According to r2SCAN with HSE06 band edges, Si on B's site in BaZr(BO3)2 in R-3 (in the growth that favours it most) has a defect formation energy of the +1 charge state for E<sub>F</sub> at the valence band edge of -1.56 eV, a defect formation energy of the 0 charge state for E<sub>F</sub> at the valence band edge of 2.04 eV and a defect formation energy of the -1 charge state for E<sub>F</sub> at the valence band edge of 6.08 eV. According to r2SCAN with HSE06 band edges, a Si<sub>B</sub> center in B<sub>2</sub>O<sub>6</sub>TiZn in P2<sub>1</sub>/c, no. 14 (at the defect's most favorable μ limit) (remark: further charges may be stable) has a defect formation energy of the +1 charge state for E<sub>F</sub> at the valence band edge of -2.34 eV and a defect formation energy of the 0 charge state for E<sub>F</sub> at the valence band edge of 0.99 eV. According to r2SCAN+rVV10 with HSE06 band edges, a V<sub>Cd</sub> center in cadmium zinc selenide Cd<sub>3</sub>ZnSe<sub>4</sub> in P-43m, no. 215 (at the defect's most favorable μ limit) (remark: further charges may be stable) has a defect formation energy of the +2 charge state for E<sub>F</sub> at the valence band edge of 1.60 eV, a defect formation energy of the 0 charge state for E<sub>F</sub> at the valence band edge of 2.17 eV, a defect formation energy of the -1 charge state for E<sub>F</sub> at the valence band edge of 2.52 eV and a defect formation energy of the -2 charge state for E<sub>F</sub> at the valence band edge of 3.44 eV. According to r2SCAN with HSE06 band edges, a Si<sub>B</sub> center in B<sub>2</sub>C<sub>2</sub>Mg in Cmce, no. 64 (lattice site 8e (0.25, 0.09, 0.25), growth environment where the defect forms most readily) (remark: further charges may be stable) has a defect formation energy of the +1 charge state for E<sub>F</sub> at the valence band edge of 0.88 eV and a defect formation energy of the -1 charge state for E<sub>F</sub> at the valence band edge of 5.08 eV.